Calculated properties

Within PET-OMAD-S (machine-learned potential), Ti₂TaMo₃ (Cmmm, no. 65) is found to have a bulk modulus of 176 GPa.
SrAuZn₂Sn (Imm2, no. 44) was studied in PET-MAD-S 1.6 (machine-learned potential), where its bulk modulus equals 59 GPa.
Within DFT-PBEsol, Pb₃InO (Pm3̄m, no. 221) is found to have a bulk modulus of 60 GPa.
Within DFT-r2SCAN, Zr₂PdCu₂ (I4/mmm, no. 139) is found to have a bulk modulus of 134 GPa.